* Ba6Ni5O15 in No. 155, Ga_Ni defect (site 2 of 3), 1 out of 5: SCAN+rVV10 (remark: doubtful: it includes the strain energy of another functional's geometry) substitution energy E_sub -2.0 eV
* Zr2SnPtSe8 in No. 156, O_i× defect, 36-site supercell, all Δμ = 0 relative to the elemental phases: r2SCAN+D3(BJ) E_f -1.7 eV